Simulation summary

Rb2ZrClI4Br (space group I4mm) by PBEsol (remark: doubtful: the cell and its end members may not have kept one structure) → enthalpy of mixing ΔH_mix from the I4mm end members Rb₂ZrClBr₅ and Rb₂ZrClI₅ -1.821 meV atom⁻¹